Simulation summary

Task: estimate the DFT (PBEsol) result for a film, in (010) orientation, of Ti3V2C5 (roughly 8 Å in thickness, outermost Ti sites occupied by Zr).
Answer: density of states within about 0.2 eV of the Fermi level 0.270 states/eV per atom

Q: What does DFT (PBEsol) give for the (100) surface of BaSn2Ge2 (space group I4/mmm) (4.9 Å film)?
A: The density of states within about 0.2 eV of the Fermi level is 0.518 states/eV per atom.

Q: What does hybrid DFT (HSE06) give for a film, in (001) orientation, of CaIn2Ir4Ge4 (ca. 13 Å thick, in the ordered crystal's own setting)?
A: The density of states within about 0.2 eV of the Fermi level is 0.343 states/eV per atom.

Q: What does hybrid DFT (HSE06) give for a (101)-oriented surface of ScV2Ga4 (space group I4/mmm) (d_slab = 4.0 Å)?
A: The density of states within about 0.2 eV of the Fermi level is 0.561 states/eV per atom.

Q: What does hybrid DFT (HSE06) give for Ca2Mn2P2N (space group C2/m)?
A: The density of states within about 0.2 eV of the Fermi level is 0.383 states/eV per atom.

Task: estimate the hybrid DFT (HSE06) result for a (10-10)-oriented surface of SrMgAu2Ga2 (space group P-3m1) (d_slab = 15.4 Å).
Answer: density of states within about 0.2 eV of the Fermi level 0.379 states/eV per atom

Q: What does WC give for a film, in (100) orientation, of HfPd2Au6 (ca. 12 Å thick, in the ordered crystal's own setting)?
A: The density of states within about 0.2 eV of the Fermi level is 0.446 states/eV per atom.

Task: estimate the DFT (PBEsol) result for a (10-10)-oriented surface of TiNbMo4Ru2 (space group R-3m) (d_slab = 3.8 Å).
Answer: density of states within about 0.2 eV of the Fermi level 0.996 states/eV per atom

Q: What does TM give for the (110) surface of Hf2RhAu3 (space group P4mm) (4.9 Å film) (remark: doubtful)?
A: The density of states within about 0.2 eV of the Fermi level is 0.685 states/eV per atom.

Q: What does DFT (r2SCAN) give for a (100)-oriented surface of BaCu2P2 (space group I4/mmm) (d_slab = 7.9 Å) (remark: doubtful)?
A: The density of states within about 0.2 eV of the Fermi level is 0.487 states/eV per atom.

Q: What does DFT (LDA) give for CaPtPdGa2 (space group P4/nmm)?
A: The density of states within about 0.2 eV of the Fermi level is 0.463 states/eV per atom.

Task: estimate the DFT (LDA) result for a (001)-oriented surface of Ti6CrGa5 (space group Immm) (d_slab = 12.0 Å).
Answer: density of states within about 0.2 eV of the Fermi level 1.056 states/eV per atom

Q: What does DFT (r2SCAN) give for a (110)-oriented surface of ZrAu2 (space group I4/mmm) (d_slab = 7.5 Å)?
A: The density of states within about 0.2 eV of the Fermi level is 0.536 states/eV per atom.

Task: estimate the TASK result for BaYCo4P4 (space group P4/mmm).
Answer: density of states within about 0.2 eV of the Fermi level 0.703 states/eV per atom

Task: estimate the DFT (LDA) result for a (100)-oriented surface of Ag2Cu3 (space group P4/mmm) (d_slab = 4.2 Å).
Answer: density of states within about 0.2 eV of the Fermi level 0.318 states/eV per atom

Task: estimate the DFT (r2SCAN) result for a film, in (001) orientation, of CaNiIn2 (roughly 8 Å in thickness, outermost In sites occupied by Cd).
Answer: density of states within about 0.2 eV of the Fermi level 0.482 states/eV per atom